First-principles data

When cyclo[C(CH(CH<sub>3</sub>)<sub>2</sub>)CH<sub>2</sub>CH<sub>2</sub>CH(CH<sub>3</sub>)CHCH]* → cyclo[C(CH(CH<sub>3</sub>)<sub>2</sub>)CH<sub>2</sub>CH<sub>2</sub>C(CH<sub>3</sub>)CHCH]* + H* on Ru(10-11) is calculated with r2SCAN+rVV10//rev-vdW-DF2 (remark: not checked against measurements), the reaction energy (each species adsorbed separately) is -0.63 eV.
When B on Mg's site in MgO (Fm-3m) (neutral, 1 unpaired electron, B relaxed off the site, 1e20 defects/cm³, 300 K, relaxation-time approximation) is calculated with r2SCAN + T-matrix and Boltzmann transport (remark: this method missed its lab check; leaves out scattering by the defect's spin or reorientation), the phonon frequency (below which 50% of the heat is carried) is 5.3 THz and the phonon mean free path (below which 50% of the heat is carried) is 33 nm.
When a surface Cu atom (bonded to 9 Cu, and to Si of the adsorbate; level with the adsorbate-free surface's top heavy atom; Cu-Cu 2.49 to 2.58 Å, Cu-adsorbate Si 2.31 Å; one of 2 alike) beside the adsorbed product of the step SiMe3* → SiMe2* + Me* (earlier: SiMe3(NMe2) dissociates at its bond to NMe2) on clean Cu(111) (coverage 1.14 per nm²) is calculated with RPBE ΔSCF on r2SCAN+rVV10 geometries (remark: its lab check passed, but had no case like this; the product may have lower forms), the core-level Cu 2p3/2 binding energy (from the Fermi level, calibrated to one measured line) is 933.06 eV and the core-level Cu 2p3/2 binding-energy shift (relative to the substrate's own line) is 0.25 eV.
We ran r2SCAN+rVV10 on a free-standing ZrO<sub>2</sub> slab (parent phase: monoclinic P21/c, orientation: (011), cation layers: 8) (with 1 HCl taken up on each face per 38 Å² cell) (remark: not checked against measurements) and found that its surface stress along the cell's 5.13 Å edge (positive if tensile) is -1.73 N/m, its surface stress perpendicular to the cell's 5.13 Å edge (positive if tensile) is 1.69 N/m and its magnitude of the shear surface stress along the cell's 5.13 Å edge is 0.15 N/m.
When the reaction H(g) + Cl* → HCl(g) (abstraction by a radical) at a surface Si atom on Cl-terminated Si(001)-(2×1) with one subsurface P atom directly below the reaction site (2.36 nm² cell) is calculated with transition-state theory on r2SCAN+rVV10 (remark: this method missed its lab check on barriers), the log10 of the rate of crossing the barrier in s⁻¹ (from the gas at 1 Torr, per free site, 400 °C) is 4.5, the log10 of the rate of crossing the barrier in s⁻¹ (from the gas at 1 Torr, per free site, 600 °C) is 4.9, the log10 of the rate of crossing the barrier in s⁻¹ (from the gas at 1 Torr, per free site, 800 °C) is 5.1 and the log10 of the rate of crossing the barrier in s⁻¹ (from the gas at 1 Torr, per free site, 1000 °C) is 5.3.
We ran ωB97M-V//ωB97X-D3(BJ) on the reaction SnH(NH<sub>2</sub>)<sub>2</sub>(g) + e⁻ → Sn(NH<sub>2</sub>)<sub>2</sub>⁻(g) + H(g) (remark: not checked against measurements) and found that its thermochemical threshold energy at 0 K is 0.98 eV.
When the gas-phase dissociative electron attachment e⁻ + ClOF → ClF + O⁻ is calculated with B2GP-PLYP-D3(BJ)//ωB97X-D3(BJ) (remark: not checked against measurements), the thermochemical threshold energy at 0 K is 0.24 eV.
When gaseous SiCl2Br2 (name: dibromodichlorosilane) is calculated with ωB97X-D3(BJ), the Hirshfeld charge on the Si atom is 0.30 e, the Hirshfeld charge on each Cl atom is -0.09 e and the Hirshfeld charge on each Br atom is -0.06 e.
When an O atom (neighbours Ga at 1.81 Å (which has 4 O), In at 2.07 Å (6 O), In at 2.26 Å (6 O)) in amorphous InGaZnO4 (cooled at 270 K/ps) (defect-free, quenched sample 1, 1 eV broadening, energy scale calibrated to ZnO's measured peak) is calculated with r2SCAN with a full core hole (remark: not checked against measurements; a learned potential made the glass), the peak cross-section of the O K-edge absorption (1st of 3 peaks) is 1.04 Mb, the peak cross-section of the O K-edge absorption (2nd of 3 peaks) is 0.81 Mb and the peak cross-section of the O K-edge absorption (3rd of 3 peaks) is 0.64 Mb.
When H<sub>2</sub>* → 2 H* on C<sub>6</sub>H<sub>6</sub>-precovered Mo(110) (1.1 C<sub>6</sub>H<sub>6</sub>/nm²) (1.75 nm² cell) is calculated with r2SCAN+rVV10//rev-vdW-DF2 (remark: the same calculation in rev-vdW-DF2 missed its lab check on clean surfaces' barriers; the clean surface's cell may differ in width), the energy of the transition state less that on the clean surface, both relative to the gas is 0.04 eV.
We ran rev-vdW-DF2 on the surface reaction CHCHCCHCHC(ads) → CCHCHCCHC(ads) + H(ads) on C49-TiSi<sub>2</sub>(021) with Si termination (lattice parameters a < c < b) and found that its C-H distance in the transition state (breaking bond) is 1.59 Å, its magnitude of the transition state's imaginary frequency (rigid slab) is 1026 cm-1, its net Bader charge on the adsorbate in the transition state is -3.81 e and its zero-point correction to the forward barrier is -0.18 eV.
We ran r2SCAN on Ga substituting for Al near the a-Al<sub>2</sub>O<sub>3</sub>/a-InGaZnO<sub>4</sub> interface (0.5 Å into the amorphous Al2O3 from interface 1, at a site bonded to 4 O) (remark: one site in one model; shallow levels aren't counted) and found that its stable charge across the gap of amorphous InGaZnO4 is 0.00 e.
When the etch step *In + *PH2 + HCl(g) → *In-Cl + PH3(g) (HCl turning PH2 into PH3; once the site has reacted with 2 HCl) on bare InP(110) surface (1.47 nm² cell) is calculated with ωB97M-V//r2SCAN+rVV10 (remark: not checked against measurements; a better way to the gas may need less; the reference surface relaxed to a lower form), the desorption energy of the gaseous product is 0.06 eV.
We ran DLPNO-CCSD(T)/CBS//B3LYP-D4 plus ωB97M-V/SMD solvation on Si nitride Si-N bond cleavage by OH⁻ (Si(OH)<sub>2</sub>F-NHSiH<sub>3</sub> cluster, aqueous phase) (3 further explicit waters, etchant at 1 mol/L, associative path) (remark: this method missed its lab check; ωB97M-V's Si-N barriers are far below those from measured etch rates) and found that its Gibbs energy barrier at 25 °C (largest rise from the reactants or any minimum reached first) is 54.6 kJ/mol and its log10 of the Eyring rate per bond in s⁻¹ (25 °C, 1 mol/L of etchant) is 3.2.
When a single N-for-O substitution in an amorphous oxide with cation composition In:Ga:Zn = 2:1:2 (at an O site originally bonded to Ga at 1.90 Å, In at 2.04 Å, In at 2.11 Å) is calculated with HSE06 (relaxed in HSE06) (remark: a learned potential made the glass; not checked against measurements, and a related check on crystals missed; one site in one model), the reaction energy of filling the O vacancy (negative if favourable) (from ½N2, charge 0 when empty and -1 when filled, Fermi level at the conduction band minimum) is 0.73 eV and the reaction energy of filling the O vacancy (negative if favourable) (from ½N2, charge +2 when empty and -1 when filled, Fermi level at the conduction band minimum) is 1.00 eV.
When the gas-phase dissociation RuOBr → RuBr + O is calculated with B2GP-PLYP-D3(BJ)//ωB97X-D3(BJ) (remark: not checked against measurements; a ground state's spin is unsure), the bond dissociation energy at 0 K is 4.82 eV.